DFT results

formula  system  theory  remark  intensity-weighted ⟨ν̃_harm⟩ [cm^-1]
Si(001)-2×1 with adsorbed H on all spectator sites  band of the antisymmetric Ge-H stretch of GeH3 bonded to Ge (mixed with the antisymmetric Ge-H stretch of GeH3 bonded to Si; 2 modes per cell) at the reacting site after the step Ge2H6(g) → GeH3* + GeH3* (at neighbouring atoms of two dimers in one row (bare Si and bare Ge)), 2.4 nm² cell  PBEsol  the product may have lower forms  2079